Relaxed structures from a DFT study of HMe-amd adsorbed on Al/Cu-terminated θ-CuAl2(101)

They can include metastable forms and reference structures, such as a clean host or a free molecule. Learned potentials proposed many of the starting structures, and made any amorphous part.

A slab (Al48C4Cu24H10N2), relaxed in rev-vdW-DF2 with the first 30 atoms held:
88
Lattice="12.0884 0 0 -3.0221 11.6434 0 0 0 25" pbc="T T F"
Al 3.979 2.763 6
Al 10.023 2.763 6
Al 0.957 6.644 6
Al 7.001 6.644 6
Al -2.065 10.525 6
Al 3.979 10.525 6
Cu 0 1.254 6.348
Cu 6.044 1.254 6.348
Cu 3.022 5.135 6.348
Cu 9.066 5.135 6.348
Cu 0 9.016 6.348
Cu 6.044 9.016 6.348
Al 0.957 3.626 6.696
Al 7.001 3.626 6.696
Al 3.979 7.507 6.696
Al 10.023 7.507 6.696
Al 0.957 11.388 6.696
Al 7.001 11.388 6.696
Al 2.065 1.235 7.896
Al 8.11 1.235 7.896
Al -0.957 5.116 7.896
Al 5.088 5.116 7.896
Al 2.065 8.997 7.896
Al 8.11 8.997 7.896
Cu 3.022 3.607 8.244
Cu 9.066 3.607 8.244
Cu 0 7.488 8.244
Cu 6.044 7.488 8.244
Cu 3.022 11.369 8.244
Cu 9.066 11.369 8.244
Al 5.045 2.076 8.593
Al 11.125 2.078 8.613
Al 2.055 5.971 8.588
Al 8.091 5.961 8.584
Al -0.988 9.83 8.573
Al 5.065 9.842 8.588
Al 0.958 3.61 9.729
Al 10.031 7.444 9.75
Al 0.978 11.303 9.701
Al 7.007 3.559 9.75
Al 3.996 7.449 9.758
Al 7.006 11.327 9.755
Cu 9.049 2.041 10.147
Cu -0.021 5.933 10.129
Cu 6.032 5.915 10.137
Cu 3.008 9.793 10.147
Cu 9.042 9.797 10.145
Cu 2.969 2.067 10.212
Al 0.956 0.473 10.515
Al 7.027 0.469 10.497
Al 3.979 4.386 10.507
Al 10.024 4.392 10.488
Al 0.988 8.232 10.493
Al 7.001 8.237 10.493
Al 5.077 1.987 11.566
Al 8.06 5.873 11.648
Al -0.991 9.7 11.6
Al 11.052 2.023 11.666
Al 1.998 5.86 11.663
Al 5.018 9.74 11.654
Cu 3.099 0.337 11.92
Cu 9.08 0.42 12.039
Cu -0.011 4.332 12.004
Cu 6.071 4.301 12.028
Cu 3.042 8.16 12.039
Cu 9.079 8.176 12.031
Al 1.567 2.519 12.324
Al 7.704 2.507 12.34
Al -1.354 6.407 12.342
Al 4.7 6.398 12.321
Al 7.634 10.219 12.298
Al 1.667 10.215 12.355
H 0.521 0.411 13.802
H 3.287 3.979 13.756
N 2.179 2.242 14.169
C 3.143 3.27 14.585
N 1.022 0.307 14.693
H 4.13 2.843 14.823
H 9.17 10.1 14.829
C 1.932 1.241 15.002
H 2.772 3.848 15.448
C -2.214 10.704 15.415
H -1.28 10.129 15.514
H 3.719 0.776 16.066
C 2.688 1.1 16.288
H -2.651 10.879 16.41
H 2.753 2.063 16.808
H 2.232 0.367 16.958

A slab (Al48C4Cu24H10N2), relaxed in rev-vdW-DF2 with the first 30 atoms held:
88
Lattice="12.0884 0 0 -3.0221 11.6434 0 0 0 25" pbc="T T F"
Al 3.979 2.763 6
Al 10.023 2.763 6
Al 0.957 6.644 6
Al 7.001 6.644 6
Al -2.065 10.525 6
Al 3.979 10.525 6
Cu 0 1.254 6.348
Cu 6.044 1.254 6.348
Cu 3.022 5.135 6.348
Cu 9.066 5.135 6.348
Cu 0 9.016 6.348
Cu 6.044 9.016 6.348
Al 0.957 3.626 6.696
Al 7.001 3.626 6.696
Al 3.979 7.507 6.696
Al 10.023 7.507 6.696
Al 0.957 11.388 6.696
Al 7.001 11.388 6.696
Al 2.065 1.235 7.896
Al 8.11 1.235 7.896
Al -0.957 5.116 7.896
Al 5.088 5.116 7.896
Al 2.065 8.997 7.896
Al 8.11 8.997 7.896
Cu 3.022 3.607 8.244
Cu 9.066 3.607 8.244
Cu 0 7.488 8.244
Cu 6.044 7.488 8.244
Cu 3.022 11.369 8.244
Cu 9.066 11.369 8.244
Al 5.077 2.092 8.589
Al 11.117 2.083 8.585
Al 2.037 5.95 8.578
Al 8.087 5.96 8.588
Al -0.967 9.84 8.605
Al 5.043 9.837 8.594
Al 3.999 7.423 9.709
Al 7.004 11.324 9.742
Al 0.952 11.375 9.717
Al 0.97 3.563 9.756
Al 7.017 3.567 9.759
Al 10.031 7.44 9.76
Cu 9.056 2.038 10.131
Cu 3.009 2.052 10.135
Cu 6.029 5.911 10.149
Cu 9.041 9.803 10.14
Cu -0.022 5.916 10.15
Cu 2.97 9.829 10.214
Al 0.957 0.519 10.484
Al 7 0.505 10.507
Al 4.002 4.353 10.501
Al 10.025 4.363 10.498
Al 0.959 8.237 10.508
Al 7.03 8.228 10.5
Al 11.082 1.995 11.649
Al 2.024 5.828 11.623
Al 5.08 9.748 11.568
Al -1.03 9.793 11.616
Al 5.018 1.965 11.695
Al 8.048 5.862 11.654
Cu 3.099 8.107 11.937
Cu 3.007 0.45 12.01
Cu 9.095 0.423 12.015
Cu 0.013 4.295 12.038
Cu 6.062 4.277 12.039
Cu 9.094 8.183 12.035
Al 1.667 2.525 12.349
Al 7.722 2.517 12.311
Al -1.413 6.341 12.334
Al 1.57 10.293 12.32
Al 7.715 10.277 12.329
Al 4.691 6.336 12.356
H 3.609 11.514 13.715
H 0.278 8.421 13.855
N 1.928 9.686 14.161
N 3.729 11.067 14.633
C 0.994 8.66 14.653
H 8.411 0.641 14.799
H 1.513 7.727 14.922
C 2.89 10.083 14.984
C 4.87 11.534 15.409
H 0.415 9.023 15.517
H 5.582 10.722 15.615
H 3.399 8.372 16.151
C 3.087 9.417 16.312
H 7.575 0.361 16.352
H 2.143 9.391 16.874
H 3.844 9.916 16.921

A slab (Al48C4Cu24H10N2), relaxed in rev-vdW-DF2 with the first 30 atoms held:
88
Lattice="12.0884 0 0 -3.0221 11.6434 0 0 0 25" pbc="T T F"
Al 3.979 2.763 6
Al 10.023 2.763 6
Al 0.957 6.644 6
Al 7.001 6.644 6
Al -2.065 10.525 6
Al 3.979 10.525 6
Cu 0 1.254 6.348
Cu 6.044 1.254 6.348
Cu 3.022 5.135 6.348
Cu 9.066 5.135 6.348
Cu 0 9.016 6.348
Cu 6.044 9.016 6.348
Al 0.957 3.626 6.696
Al 7.001 3.626 6.696
Al 3.979 7.507 6.696
Al 10.023 7.507 6.696
Al 0.957 11.388 6.696
Al 7.001 11.388 6.696
Al 2.065 1.235 7.896
Al 8.11 1.235 7.896
Al -0.957 5.116 7.896
Al 5.088 5.116 7.896
Al 2.065 8.997 7.896
Al 8.11 8.997 7.896
Cu 3.022 3.607 8.244
Cu 9.066 3.607 8.244
Cu 0 7.488 8.244
Cu 6.044 7.488 8.244
Cu 3.022 11.369 8.244
Cu 9.066 11.369 8.244
Al 5.077 2.092 8.589
Al 11.117 2.083 8.585
Al 2.036 5.95 8.578
Al 8.087 5.96 8.588
Al -0.968 9.84 8.605
Al 5.043 9.837 8.594
Al 4 7.422 9.709
Al 7.004 11.324 9.742
Al 0.952 11.375 9.717
Al 0.97 3.562 9.756
Al 7.017 3.566 9.759
Al 10.031 7.44 9.761
Cu 9.056 2.038 10.131
Cu 3.009 2.052 10.135
Cu 6.029 5.911 10.149
Cu 9.041 9.803 10.14
Cu -0.022 5.916 10.15
Cu 2.97 9.829 10.214
Al 0.957 0.518 10.484
Al 7 0.505 10.507
Al 4.003 4.352 10.501
Al 10.025 4.363 10.498
Al 0.959 8.237 10.508
Al 7.03 8.228 10.499
Al 11.082 1.995 11.649
Al 2.025 5.828 11.623
Al 5.08 9.748 11.568
Al -1.03 9.793 11.617
Al 5.018 1.965 11.696
Al 8.048 5.862 11.654
Cu 3.1 8.106 11.936
Cu 3.007 0.449 12.01
Cu 9.095 0.423 12.015
Cu 0.013 4.295 12.038
Cu 6.062 4.277 12.039
Cu 9.093 8.182 12.035
Al 1.667 2.524 12.349
Al 7.722 2.517 12.311
Al -1.414 6.34 12.334
Al 1.569 10.292 12.32
Al 7.715 10.276 12.329
Al 4.691 6.336 12.356
H 3.604 11.514 13.716
H 0.283 8.411 13.85
N 1.927 9.681 14.16
C 0.995 8.653 14.65
N 3.725 11.065 14.633
H 8.41 0.637 14.797
H 1.517 7.721 14.92
C 2.888 10.079 14.983
C 4.869 11.53 15.407
H 0.413 9.014 15.513
H 5.58 10.716 15.611
H 3.417 8.371 16.146
C 3.088 9.411 16.31
H 7.576 0.357 16.351
H 2.143 9.369 16.867
H 3.836 9.919 16.924

A slab (Al48C4Cu24H10N2), relaxed in rev-vdW-DF2 with the first 30 atoms held:
88
Lattice="12.0884 0 0 -3.0221 11.6434 0 0 0 25" pbc="T T F"
Al 3.979 2.763 6
Al 10.023 2.763 6
Al 0.957 6.644 6
Al 7.001 6.644 6
Al -2.065 10.525 6
Al 3.979 10.525 6
Cu 0 1.254 6.348
Cu 6.044 1.254 6.348
Cu 3.022 5.135 6.348
Cu 9.066 5.135 6.348
Cu 0 9.016 6.348
Cu 6.044 9.016 6.348
Al 0.957 3.626 6.696
Al 7.001 3.626 6.696
Al 3.979 7.507 6.696
Al 10.023 7.507 6.696
Al 0.957 11.388 6.696
Al 7.001 11.388 6.696
Al 2.065 1.235 7.896
Al 8.11 1.235 7.896
Al -0.957 5.116 7.896
Al 5.088 5.116 7.896
Al 2.065 8.997 7.896
Al 8.11 8.997 7.896
Cu 3.022 3.607 8.244
Cu 9.066 3.607 8.244
Cu 0 7.488 8.244
Cu 6.044 7.488 8.244
Cu 3.022 11.369 8.244
Cu 9.066 11.369 8.244
Al 5.077 2.09 8.588
Al 11.114 2.08 8.584
Al 2.035 5.949 8.574
Al 8.087 5.961 8.588
Al -0.964 9.84 8.612
Al 5.045 9.838 8.592
Al 4 7.423 9.703
Al 7.007 11.322 9.75
Al 0.957 11.374 9.728
Al 0.965 3.563 9.75
Al 7.018 3.569 9.758
Al 10.028 7.446 9.754
Cu 9.054 2.034 10.137
Cu 3.001 2.053 10.129
Cu -0.024 5.916 10.145
Cu 6.029 5.912 10.147
Cu 9.048 9.803 10.147
Cu 2.969 9.83 10.213
Al 0.957 0.512 10.487
Al 7.001 0.505 10.506
Al 4.006 4.353 10.494
Al 10.023 4.355 10.492
Al 0.956 8.235 10.514
Al 7.028 8.231 10.497
Al 11.082 1.992 11.648
Al 2.027 5.822 11.609
Al 5.077 9.749 11.563
Al 5.02 1.979 11.665
Al 8.039 5.859 11.654
Al -1.037 9.787 11.663
Cu 3.098 8.101 11.924
Cu 9.094 0.42 12.027
Cu 3.01 0.452 12.004
Cu 0.012 4.295 12.032
Cu 6.063 4.279 12.039
Cu 9.081 8.182 12.04
Al 1.668 2.527 12.342
Al 7.721 2.516 12.321
Al -1.432 6.337 12.294
Al 1.565 10.282 12.321
Al 7.704 10.269 12.34
Al 4.689 6.335 12.356
H 6.362 0.048 13.734
H 0.461 8.214 13.81
N 2.172 9.997 14.164
C 3.164 11.001 14.573
N 0.948 8.111 14.71
H 4.135 10.547 14.828
H -0.069 6.318 14.892
C 1.884 9.021 15.012
H 2.804 11.605 15.422
C 0.663 6.9 15.466
H 1.562 6.279 15.59
H 3.652 8.545 16.104
C 2.622 8.882 16.309
H 0.229 7.128 16.451
H 2.691 9.85 16.821
H 2.15 8.16 16.98

A slab (Al48C4Cu24H10N2), relaxed in rev-vdW-DF2 with the first 30 atoms held:
88
Lattice="12.0884 0 0 -3.0221 11.6434 0 0 0 25" pbc="T T F"
Al 3.979 2.763 6
Al 10.023 2.763 6
Al 0.957 6.644 6
Al 7.001 6.644 6
Al -2.065 10.525 6
Al 3.979 10.525 6
Cu 0 1.254 6.348
Cu 6.044 1.254 6.348
Cu 3.022 5.135 6.348
Cu 9.066 5.135 6.348
Cu 0 9.016 6.348
Cu 6.044 9.016 6.348
Al 0.957 3.626 6.696
Al 7.001 3.626 6.696
Al 3.979 7.507 6.696
Al 10.023 7.507 6.696
Al 0.957 11.388 6.696
Al 7.001 11.388 6.696
Al 2.065 1.235 7.896
Al 8.11 1.235 7.896
Al -0.957 5.116 7.896
Al 5.088 5.116 7.896
Al 2.065 8.997 7.896
Al 8.11 8.997 7.896
Cu 3.022 3.607 8.244
Cu 9.066 3.607 8.244
Cu 0 7.488 8.244
Cu 6.044 7.488 8.244
Cu 3.022 11.369 8.244
Cu 9.066 11.369 8.244
Al 5.064 2.079 8.588
Al 11.103 2.069 8.576
Al 2.022 5.957 8.591
Al 8.102 5.959 8.611
Al 5.07 9.842 8.584
Al -0.967 9.854 8.589
Al 0.977 3.543 9.707
Al 3.985 7.44 9.748
Al 10.023 7.494 9.726
Al 7.006 3.564 9.752
Al 0.974 11.331 9.76
Al 7.01 11.326 9.751
Cu 3.006 2.03 10.148
Cu 9.044 2.034 10.144
Cu 6.025 5.922 10.145
Cu 3.01 9.796 10.137
Cu 9.047 9.817 10.129
Cu -0.054 5.948 10.214
Al 0.98 0.475 10.498
Al 7.001 0.472 10.492
Al 4.01 4.346 10.496
Al 10.024 4.352 10.515
Al 0.957 8.267 10.505
Al 7 8.277 10.486
Al 11.088 1.944 11.624
Al 2.059 5.864 11.556
Al 5.038 9.754 11.649
Al 5.019 1.977 11.653
Al 8.028 5.911 11.653
Al -1.025 9.739 11.671
Cu 0.074 4.222 11.931
Cu 3.041 0.397 12.039
Cu 9.078 0.412 12.032
Cu 6.064 4.301 12.04
Cu 3.051 8.181 12.025
Cu 9.051 8.217 12.004
Al 7.638 2.454 12.286
Al -1.461 6.405 12.318
Al 4.683 6.386 12.34
Al 1.673 10.273 12.323
Al 7.712 10.29 12.343
Al 1.667 2.455 12.358
H 0.429 7.686 13.71
H 9.361 4.458 13.833
N -0.866 6.09 14.158
C 0.202 7.019 14.555
N 9.832 4.336 14.741
H 1.136 6.494 14.814
H 8.552 2.737 15.024
C -1.244 5.164 15.028
H -0.109 7.656 15.399
C 9.381 3.219 15.558
H 10.174 2.468 15.695
H 0.493 4.617 16.132
C -0.523 4.995 16.331
H 9.011 3.555 16.538
H -0.418 5.959 16.844
H -1.029 4.293 16.998
